Computed values

formula, symmetry, case, theory, remark, ΔEf [eV per atom], experiment
Cs4Si2AsP3, Cm, -, DFT-PBEsol, -, -0.5, -
ScGaAl2O6, "R3, #146", -, DFT (LDA), -, -3.2, -
orthorhombic BaF2, Pnma, -, RPBE+D3, doubtful: it includes the strain energy of another functional's geometry, -3.8, BaF2 (Fm-3m): formation enthalpy -4.1703 eV/atom (298 K)
Ag10P2S8ICl3, "Cm, #8", -, DFT-r2SCAN, -, -0.4, -
Sn4S5Se3, "Pm, #6", "two-dimensional structure, 1L", PET-OMAD-S+D3(BJ) (machine-learned potential), -, -0.4, -
K2BiAsSnS6, "P3, #143", -, MACE-MPA-0 (machine-learned potential), -, -0.6, -
HfZrSi2C4, "Cm, #8", -, DFT-PBEsol, -, -0.1, -
GaAlNP, "P222_1, #17", -, DFT-PBE, -, -0.5, -